Al$_{3}$As$_{3}$InP (space group Pm, monoclinic), -0.8% uniaxial deformation along [001] by PBEsol => electron effective mass 0.28 m_e
RbAsF6 (space group R-3), -0.8% uniaxial strain along [0001] by PBE+D3 (remark: doubtful: this method may have relaxed the cell to another structure than the given one) => electron effective mass 1.07 m_e
InGa3Se3S (space group P3m1), +2.25% biaxial strain in the (0001) plane, other dimensions held by PBE+D3(BJ) => electron effective mass 0.11 m_e
SnSi3O8 (space group P3) by RPBE => electron effective mass 1.05 m_e
Ga$_{2}$InN$_{4}$Y (space group P3m1, trigonal) by r2SCAN => electron effective mass 0.15 m_e
RbK5Cl6 (space group C2/m) by LDA => electron effective mass 0.42 m_e
Y2ReO5 (space group P4/n) by PBE => electron effective mass 0.90 m_e
cubic double perovskite Ba$_{2}$NbO$_{6}$Y by PBEsol (remark: doubtful) => electron effective mass 0.65 m_e
Cd$_{4}$SeTe$_{3}$ (space group P-43m, cubic), +1.8% shear deformation between [001] and [110] by PBEsol => electron effective mass 0.05 m_e
Li4AgF5 (space group R-3m) by PBE => electron effective mass 1.65 m_e
TaVO5 (space group Pmm2) by LDA => electron effective mass 2.03 m_e
HfS$_{4}$Zr (space group P2/m, monoclinic), under biaxial strain of +2% in the (100) plane by PBE (remark: doubtful) => electron effective mass 0.66 m_e
BaHf$_{2}$O$_{6}$Sr (space group Cmmm, orthorhombic) by PBEsol => electron effective mass 0.47 m_e
hexagonal BN, -1.6% uniaxial deformation along [11-20] by revPBE (remark: doubtful: the cell may not be fully relaxed) => electron effective mass 0.52 m_e
C$_{2}$SiTi (space group P3m1, trigonal) by r²SCAN+rVV10 (remark: doubtful) => electron effective mass 0.30 m_e
HfO$_{6}$Pb$_{2}$Sn (space group P4/mmm, tetragonal) by LDA => electron effective mass 0.27 m_e
vacancy-ordered double perovskite Cl$_{6}$Rb$_{2}$Sn by PBEsol => electron effective mass 0.48 m_e
Zn4SeTe3 (space group P3m1) by WC => electron effective mass 0.07 m_e
NbO$_{4}$Y (space group P-4m2, tetragonal) by rSCAN (remark: doubtful) => electron effective mass 0.68 m_e
Hf2SnGeO8 (space group Cmmm), +0.75% biaxial strain in the (010) plane by r2SCAN => electron effective mass 0.35 m_e
GaLaO$_{6}$Sc$_{2}$ (space group R3, rhombohedral) by PBE (remark: doubtful) => electron effective mass 3.55 m_e
WSiO4 (space group I-4m2) by mBJ (remark: doubtful) => electron effective mass 2.17 m_e
AlLaO$_{3}$ (space group Imma, orthorhombic) by PBE+D3 => electron effective mass 0.67 m_e
CdInAlO4 (space group Imma), +1.5% biaxial strain in the (001) plane by optB86b-vdW => electron effective mass 0.21 m_e
BiOS$_{2}$Sc (space group P4/nmm, tetragonal) by PBE+D3(BJ)-ATM (remark: doubtful: the k-points may have missed a band edge, or a crossing of bands) => electron effective mass 0.22 m_e
Ba$_{2}$O$_{9}$SrTi$_{3}$ (space group Amm2, orthorhombic) by PBEsol => electron effective mass 0.64 m_e
chalcopyrite BeN$_{2}$Si, +1.6% uniaxial deformation along [001] by PBEsol => electron effective mass 0.38 m_e
MoO$_{5}$Sn (space group Pmn2$_{1}$, orthorhombic) by SCAN => electron effective mass 1.12 m_e
I$_{3}$Sb (space group P6$_{3}$, hexagonal), -1.2% uniaxial deformation along [11-20] by GLLB-SC => electron effective mass 0.49 m_e
GeSi$_{14}$Sn (space group P-42m, tetragonal) by vdW-DF-C09 (remark: doubtful: the gap is so narrow that the bands may be inverted) => electron effective mass 0.27 m_e
C$_{6}$Si$_{5}$Zr (space group P3m1, trigonal) by GFN1-xTB (tight binding) => electron effective mass 2.33 m_e
YIn2N3 (space group P-3m1) by PBE => electron effective mass 0.11 m_e